an AlFe$_{2}$(110) slab [I4$_{1}$/amd] (t$_{film}$ = 6.3 Å) was studied in HISS (remark: doubtful: it includes the strain energy of another functional's geometry), where its E$_{surf}$ equals 1.96 J/m².

Within HSE06, a Cd$_{2}$K$_{2}$O$_{4}$Sr(010) slab [C2/m] (t$_{film}$ = 7.4 Å) is found to have an E$_{surf}$ of 0.60 J/m².

Within HSE06, a HfO$_{8}$SiTi$_{2}$(010) slab [Cmm2] (t$_{film}$ = 9.7 Å) is found to have an E$_{surf}$ of 1.00 J/m².

Within PBEsol, a BaO$_{3}$Sn$_{2}$(110) slab [C2/c] (t$_{film}$ = 15.0 Å) is found to have an E$_{surf}$ of 0.45 J/m².

a Fe$_{3}$Ge(110) slab [Fm-3m] (t$_{film}$ = 6.0 Å) was studied in r2SCAN, where its E$_{surf}$ equals 1.70 J/m².

Within PBEsol, an In$_{4}$Ir$_{3}$Rh(100) slab [I4/mmm] (t$_{film}$ = 6.9 Å) is found to have an E$_{surf}$ of 1.29 J/m².

Within BEEF-vdW, a Cs$_{4}$O$_{4}$Ru(001) slab [I4/m] (t$_{film}$ = 8.8 Å) (remark: not the ground state; doubtful: it includes the strain energy of another functional's geometry) is found to have an E$_{surf}$ of 0.26 J/m².

an ordered PbSe$_{0.5}$Te$_{0.5}$(11-20) slab [R3m] (t$_{film}$ = 8.7 Å) was studied in LDA, where its E$_{surf}$ equals 0.40 J/m².

Within BEEF-vdW, an Al$_{2}$Ga$_{3}$InP$_{6}$(100) slab [C2] (t$_{film}$ = 11.7 Å) (remark: doubtful: it includes the strain energy of another functional's geometry) is found to have an E$_{surf}$ of 0.89 J/m².

Within r2SCAN+rVV10, an Ag$_{2}$GaSr$_{2}$(100) slab [C2/c] (t$_{film}$ = 10.0 Å) is found to have an E$_{surf}$ of 0.72 J/m².

a delafossite CoO$_{2}$Pd(11-20) slab (t$_{film}$ = 8.4 Å) was studied in LDA (remark: doubtful: it includes the strain energy of another functional's geometry), where its E$_{surf}$ equals 2.05 J/m².

Within MACE-MPA-0 (machine-learned potential), an As$_{2}$NiSr(100) slab [Cmcm] (t$_{film}$ = 8.7 Å) is found to have an E$_{surf}$ of 0.89 J/m².

Within PBEsol, a Cd$_{2}$Se$_{3}$Zn(010) slab [Imm2] (t$_{film}$ = 12.6 Å) is found to have an E$_{surf}$ of 0.35 J/m².

Within MACE-MPA-0 (machine-learned potential), an As$_{2}$GaPd$_{7}$(100) slab [I4/mmm] (t$_{film}$ = 5.9 Å) is found to have an E$_{surf}$ of 1.05 J/m².

Within SG4, an Al$_{2}$InNP$_{2}$(100) slab [Imm2] (t$_{film}$ = 5.6 Å) (remark: doubtful: it includes the strain energy of another functional's geometry) is found to have an E$_{surf}$ of 1.04 J/m².

Within PET-OMat-S (machine-learned potential), a Cu$_{2}$NiSn$_{4}$(001) slab [C2/m] (t$_{film}$ = 10.3 Å) is found to have an E$_{surf}$ of 0.66 J/m².

an IrRh$_{2}$Sc$_{3}$Sn$_{3}$(10-10) slab [P-62m] (t$_{film}$ = 12.8 Å) was studied in HSE06 (remark: doubtful: it includes the strain energy of another functional's geometry), where its E$_{surf}$ equals 1.48 J/m².

Within r2SCAN, a CrIr$_{2}$(001) slab [Cmcm] (t$_{film}$ = 10.6 Å) is found to have an E$_{surf}$ of 2.78 J/m².

The (10-10) surface of BaRh2In [P63/mmc] (4.0 Å film) was studied in PET-OMat-S (machine-learned potential), where its E$_{surf}$ equals 1.07 J/m².

a CrP(100) slab [I4$_{1}$md] (t$_{film}$ = 9.0 Å) was studied in PBEsol (remark: doubtful), where its E$_{surf}$ equals 2.62 J/m².

The (11-20) surface of La2Zr3Zn2 [R3m] (7.6 Å film) was studied in vdW-DF-cx (remark: doubtful: it includes the strain energy of another functional's geometry), where its E$_{surf}$ equals 1.51 J/m².

Within HISS, an Ag$_{3}$Au$_{8}$(100) slab [C2/m] (t$_{film}$ = 4.4 Å) (remark: doubtful: it includes the strain energy of another functional's geometry) is found to have an E$_{surf}$ of 1.08 J/m².

Within PBEsol, the (110) surface of Ru2Al3 [I4/mmm] (8.7 Å film) is found to have an E$_{surf}$ of 2.23 J/m².

Within r2SCAN+D3(BJ)-ATM, a MoNb$_{5}$Ti$_{2}$(100) slab [I4/mmm] (t$_{film}$ = 4.6 Å) is found to have an E$_{surf}$ of 2.41 J/m².